Q: What does LAK on r2SCAN geometries give for an O atom (neighbours Ga at 1.92 Å (which has 4 O), Ga at 1.92 Å (4 O), Zn at 2.14 Å (4 O), Zn at 2.15 Å (5 O); 5.27 Å from the defect) at an O vacancy holding one H (charge 0; as H on metal; the missing O was bonded to 2 Ga and 1 Zn; nearest metals Ga at 1.9 Å, Ga at 2.0 Å, Zn at 3.4 Å, Ga at 3.7 Å and Ga at 3.7 Å) in non-crystalline Ga-Zn oxide of metal composition Ga:Zn = 1:1 (remark: a learned potential made the glass; this form is never the stable one in HSE06)?
A: The net s spin on the atom (in its PAW sphere) is 0.008 electrons and the net p spin on the atom (in its PAW sphere) is 0.042 electrons.

Q: What does LAK on r2SCAN geometries give for a Ga atom (neighbours O at 1.84, 1.84, 1.88 and 2.11 Å; H at 1.90 Å; nearest metal Zn at 2.94 Å; 1.9 Å from the defect) at an O vacancy holding one H (charge 0; as H on metal; the missing O was bonded to 1 In, 1 Ga and 2 Zn; nearest metals In at 1.6 Å, Zn at 2.3 Å, Zn at 2.4 Å, Ga at 2.4 Å and Ga at 3.5 Å) in a-In–Ga–Zn–O with cation ratio In:Ga:Zn = 1:1:2 (remark: a learned potential made the glass; this form is never the stable one in HSE06)?
A: The net s spin on the atom (in its PAW sphere) is 0.005 electrons, the net p spin on the atom (in its PAW sphere) is 0.014 electrons and the net d spin on the atom (in its PAW sphere) is 0.009 electrons.

Task: estimate the LAK on r2SCAN geometries result for an In atom (neighbours O at 2.05, 2.10, 2.21, 2.25 and 2.26 Å; nearest metal Ga at 3.01 Å; 4.67 Å from the defect) at an O vacancy holding one H (charge 0; as H on metal; the missing O was bonded to 1 In and 3 Zn; nearest metals Zn at 1.9 Å, Zn at 2.1 Å, Zn at 2.3 Å, In at 2.5 Å and Ga at 3.7 Å) in a-InGaZnO4 cooled at a rate of 270 × 10¹² K/s (remark: a learned potential made the glass; the structure isn't a minimum in HSE06; this form is never the stable one in HSE06).
Answer: net s spin on the atom (in its PAW sphere) 0.006 electrons, net p spin on the atom (in its PAW sphere) 0.005 electrons and net d spin on the atom (in its PAW sphere) 0.004 electrons

Q: What does LAK on r2SCAN geometries give for an O atom (neighbours Ga at 1.91 Å (which has 4 O), Ga at 1.92 Å (3 O), In at 2.24 Å (6 O); H at 2.28 Å; 1.93 Å from the defect) at an O vacancy with one H 3.7 Å away (charge 0; as H on metal; the missing O was bonded to 3 Ga; the metals nearest to the vacant site are Ga at 1.7 Å, In at 2.2 Å, In at 2.3 Å, In at 3.0 Å and Ga at 3.4 Å) in non-crystalline In-Ga oxide of metal composition In:Ga = 1:2 (remark: a learned potential made the glass; this form is never the stable one in HSE06)?
A: The net s spin on the atom (in its PAW sphere) is 0.009 electrons and the net p spin on the atom (in its PAW sphere) is 0.065 electrons.

Q: What does r2SCAN meta-GGA give for a Ga atom (neighbours O at 1.82, 1.82 and 1.88 Å; H at 1.58 Å; nearest metal Zn at 3.07 Å; 1.58 Å from the defect) at an O vacancy holding one H (charge 0; as H on metal; the missing O was bonded to 2 Ga and 1 Zn; nearest metals Ga at 1.7 Å, Ga at 2.0 Å, Zn at 2.1 Å, Zn at 2.5 Å and Zn at 3.4 Å) in non-crystalline Ga-Zn oxide of metal composition Ga:Zn = 1:2 (remark: a learned potential made the glass; this form is never the stable one in HSE06)?
A: The net s spin on the atom (in its PAW sphere) is 0.015 electrons, the net p spin on the atom (in its PAW sphere) is 0.021 electrons and the net d spin on the atom (in its PAW sphere) is 0.004 electrons.

Q: What does LAK on r2SCAN geometries give for a Ga atom (neighbours O at 1.86, 1.87 and 1.88 Å; nearest metal Zn at 2.68 Å; 1.86 Å from the defect) with the most spin in its sphere at an O vacancy holding one H (charge 0; as H on metal; the missing O was bonded to 1 Ga and 3 Zn; nearest metals Zn at 1.6 Å, Ga at 1.9 Å, Zn at 2.3 Å, Zn at 2.3 Å and Ga at 3.2 Å) in non-crystalline Ga-Zn oxide of metal composition Ga:Zn = 1:5 (remark: a learned potential made the glass; it may ionize in a larger cell; this form is never the stable one in HSE06)?
A: The net s spin on the atom (in its PAW sphere) is 0.142 electrons, the net p spin on the atom (in its PAW sphere) is 0.108 electrons and the net d spin on the atom (in its PAW sphere) is -0.001 electrons.

Q: What does r2SCAN meta-GGA give for an In atom (neighbours O at 2.02, 2.06, 2.14, 2.15 and 2.25 Å; nearest metal In at 3.26 Å; 4.81 Å from the defect) at an O vacancy with one H 3.5 Å away (charge 0; as H on metal; the missing O was bonded to 1 In, 1 Ga and 2 Zn; the metals nearest to the vacant site are In at 1.7 Å, In at 2.2 Å, In at 2.3 Å, Zn at 2.9 Å and Ga at 3.4 Å) in a-In–Ga–Zn–O with cation ratio In:Ga:Zn = 4:2:3 (remark: a learned potential made the glass; this form is never the stable one in HSE06)?
A: The net s spin on the atom (in its PAW sphere) is 0.003 electrons, the net p spin on the atom (in its PAW sphere) is 0.002 electrons and the net d spin on the atom (in its PAW sphere) is 0.001 electrons.

Q: What does HSE06 on r2SCAN geometries give for an O atom (neighbours Ga at 1.86 Å (which has 4 O), Ga at 1.93 Å (5 O), Ga at 2.02 Å (5 O); 2.68 Å from the defect) at an O vacancy with one H 2.9 Å away (charge 0; as H on metal; the missing O was bonded to 3 Ga; the metals nearest to the vacant site are Ga at 1.4 Å, Ga at 1.8 Å, Ga at 2.6 Å, Ga at 3.4 Å and Ga at 3.5 Å) in amorphous Ga2O3 (remark: a learned potential made the glass; this form is never the stable one in HSE06)?
A: The net s spin on the atom (in its PAW sphere) is 0.010 electrons and the net p spin on the atom (in its PAW sphere) is 0.113 electrons.